polar orthorhombic HfO2 (space group Pca2_1) with 3.12% of the cations replaced by Sc and 1.56% of the anions replaced by H, stress-free, one quasi-random Hf31ScO63H cell by DFT-LDA (remark: not checked against measurements) -> theoretical band gap (counting any defect levels) 4.24 eV
bare (110) face of molybdenum, full inhibitor layer of benzoic acid (bound by PhCOOH → C7H5O2* + ½ H2), 1.54 nm² cell, 2.0 molecules per nm² by r²SCAN+rVV10 -> work function φ 3.89 eV
amorphous InGaZnO_x (In/Ga/Zn molar ratio 3/1/2), O atom (bonded to 1 In, 1 Ga and 1 Zn; 2.74 Å from the defect) at an O vacancy holding two H (charge +2; as one H on metal and a hydroxyl; the missing O was bonded to 2 In and 1 Ga; nearest metals Ga at 1.8 Å, In at 2.2 Å, In at 2.4 Å, Ga at 3.4 Å and Zn at 3.5 Å) by DFT (r2SCAN) (remark: not checked against measurements; a learned potential made the glass; without the cell's charged background, about 0.2 eV higher per unit of positive charge; with the core hole its sign may differ) -> ΔEB(O 1s, initial state) with respect to the pristine-film O average 0.34 eV, change in the atom's initial-state O 1s binding energy on introducing the defect 0.11 eV
amorphous InGaZnO4 (cooled at 270 K/ps), In atom (bonded to 5 O; 3.36 Å from the defect) at an O vacancy holding one H (charge -1; as H on metal; the missing O was bonded to 2 In and 2 Zn; nearest metals Zn at 1.8 Å, In at 2.1 Å, Zn at 2.1 Å, In at 2.4 Å and Ga at 3.3 Å) by DFT (r2SCAN) (remark: such values missed their lab check, which had only other elements; a learned potential made the glass; it may ionize in a larger cell; metals trap two of the electrons, and in HSE06 such forms are almost never as stable as charge +1) -> ¹¹⁵In NMR quadrupolar coupling parameter C_Q 265 MHz, asymmetry parameter η of the electric field gradient tensor 0.87
gaseous NiO, name: nickel monoxide by B2GP-PLYP-D3(BJ)//ωB97X-D3(BJ) (remark: this method's mean absolute error is over its lab check's limit; the double hybrid and the other functionals disagree; spin-contaminated) -> first adiabatic ionization energy 8.37 eV
amorphous Si3N4 with 4.3 NH2 and 4.3 NH per nm², reaction N-H* + Ru(EtCp)2 → N-Ru(EtCp)* + EtCpH (Ru(EtCp)2 = bis(ethylcyclopentadienyl)ruthenium) at a full inhibitor layer of butanoic acid (bound by nPrCOOH + NH2* → C4H7O2* + NH3; 4.3 per nm²), 1.16 nm² cell, gas at 10 Pa by transition-state theory on HSE06-D3(BJ)//r²SCAN+rVV10 (remark: not checked against measurements; from a constrained structure, not a true saddle; its edge-sharing tetrahedra may be unusually reactive; one patch of a glass that a learned potential made; the slab has a lower form; with estimated vibrations) -> activation energy of the reaction from the adsorbed state, from the local Arrhenius slope at 250 °C 6.42 eV, log10 of the surface reaction rate constant relative to the adsorbed state, k in s⁻¹, T = 250 °C -48.9, log10 of the reaction probability at 250 °C -60.4
the aqueous cleavage of the Si-Si bond of SiF3-SiH3 (a cluster model of silicon) by HF2⁻, 3 further explicit waters, etchant at 1 mol/L, associative path by r²SCAN-D4/SMD//B3LYP-D4 (remark: this method missed its lab check) -> ΔG‡(25 °C, largest rise from reactants or any earlier minimum) 52.2 kJ/mol, log10 of the pseudo-first-order Eyring rate constant per bond in s⁻¹ at 25 °C and 1 mol/L etchant 3.6
low quartz (SiO2), C_O–H_i pair, charge +1, C1 symmetry, local vibrational mode: the only one, mainly a stretch of C-H by RPBE at r²SCAN's lattice -> harmonic vibrational wavenumber 3098 cm-1
MgRh6P4 [P-6m2], r2SCAN structure by DFT (PBEsol) -> a-axis ρ₀λ figure of merit in the constant-mean-free-path approximation 23.2 ×10⁻¹⁶ Ω m², c-axis ρ₀λ figure of merit in the constant-mean-free-path approximation 21.7 ×10⁻¹⁶ Ω m², ρ×λ figure of merit (constant mean free path, from the isotropic average of the conductivity tensor) 22.7 ×10⁻¹⁶ Ω m²
loss of one H atom from adsorbed CH3CCHCCH3 to the Al/Sc-terminated Al3Sc(111) surface, leaving CH3CCHCCH2* and H* by harmonic transition-state theory on optB88-vdW//rev-vdW-DF2 (remark: the same calculation in rev-vdW-DF2 missed its lab check on barriers) -> decadic logarithm of the forward rate coefficient in s⁻¹ at 200 °C 4.0, decadic logarithm of the forward rate coefficient in s⁻¹ at 300 °C 5.6, decadic logarithm of the forward rate coefficient in s⁻¹ at 400 °C 6.6, log10 of the backward rate constant in site⁻¹ s⁻¹ at 300 °C and unit coverages 8.2
wurtzite GaN, As_N–F_N pair, charge 0, atom: As with 4 Ga at 2.27 to 2.33 Å, part of the defect by DFT (r2SCAN) -> net Bader charge on As in the ground state -0.93 e
amorphous GaZnO_x (Ga/Zn = 1/5), O vacancy (charge +1; the missing O was bonded to 1 Ga and 2 Zn; nearest metals Ga at 1.7 Å, Zn at 1.9 Å, Zn at 2.0 Å, Ga at 3.1 Å and Zn at 3.2 Å) by HSE06 on r²SCAN geometries (remark: not checked against measurements; a learned potential made the glass; this form is never the stable one in HSE06) -> standard deviation of the complete electron paramagnetic resonance line shape from hyperfine coupling to indium, gallium and hydrogen nuclei 56.8 mT, root-mean-square width of the entire electron spin resonance spectrum arising from indium, gallium and hydrogen hyperfine interactions (neglecting the nucleus that broadens it most) 0.3 mT, spin PR (fraction of the ~150-atom supercell) 0.051